Formula, Case, Functional, Remark, ⁷¹Ga QCC (C_Q) [MHz], Quadrupolar asymmetry
low-density a-InGaZnO4 (ρ = 5.53 g/cm³), "Ga atom (bonded to 4 O; 3.14 Å from the defect) at an O vacancy holding two H (charge +2; as one H on metal and a hydroxyl; the missing O was bonded to 1 In and 2 Ga; nearest metals Ga at 1.7 Å, In at 2.2 Å, Ga at 2.5 Å, Zn at 3.0 Å and Ga at 3.5 Å)", DFT (r2SCAN), such values missed their lab check; a learned potential made the glass, -13.0, 0.54